First-principles data

Task: estimate the RPBE+SOC result for CuAu-ordered Ga$_2$SbAs [P$\bar{4}$m2, No. 115] (-0.5% biaxial strain in the (001) plane).
Answer: volume per atom 27.5 Å^3/atom

Task: estimate the GGA-PBE result for NiRu [P3m1, No. 156].
Answer: volume per atom 12.5 Å^3/atom

Task: estimate the SevenNet-l3i5+D3(BJ) (machine-learned potential) result for LiCa3MgB3N6 [R-3m] (+2.4% biaxial strain in the (0001) plane).
Answer: volume per atom 12.0 Å^3/atom

Task: estimate the PBE+D3(BJ) result for GaBNAs [P$\bar{6}$m2, No. 187].
Answer: volume per atom 17.1 Å^3/atom